bare Pt(111), one impact of a neutral 6.8 eV Xe atom, incident at 45° from the normal, on a line that passes 1.40 Å from Pt at the top and 1.12 Å from Pt at the top, slab at 0 K
functional: r2SCAN molecular dynamics
remark: not checked against measurements; one trajectory, not a mean
number of the slab's bonds left broken: 0.00

bare W(100), one impact of a neutral 15 eV He atom, incident along the normal, on a line that passes 1.41 Å from W at the top and 1.74 Å from W at the top, slab at 0 K
functional: r2SCAN molecular dynamics
remark: not checked against measurements; one trajectory, not a mean
number of the slab's bonds left broken: 0.00

adsorbate-free Mo(110), one impact of a neutral 5 eV Cl atom, incidence: normal, aim offset: 0.1 Å from the highest Mo, impact parameters: 0.10 Å (Mo, top) and 1.47 Å (Mo, 2.1 Å below top), slab: 0 K
functional: r2SCAN molecular dynamics
remark: not checked against measurements; an atom too slow to escape was removed all the same; one trajectory, not a mean
number of the slab's bonds left broken: 0.00

Cl/Si(100)-(2×1) (two Cl per dimer, one on each atom), one impact of a neutral 15 eV Ar atom, incident along the normal, aimed at a point 0.1 Å from the highest atom, which is Cl, on a line that passes 0.10 Å from Cl 1.9 Å above the top and 0.67 Å from Si at the top, slab at 0 K
functional: r2SCAN molecular dynamics
remark: not checked against measurements; one trajectory, not a mean
number of the slab's bonds left broken: 0.00

graphite(0001), one impact of a neutral 14 eV Ar atom, incident at 45° from the normal, on a line that passes 1.42 Å from C at the top and 0.43 Å from C at the top, slab at 0 K
functional: r2SCAN molecular dynamics
remark: not checked against measurements; one trajectory, not a mean
number of the slab's bonds left broken: 0.00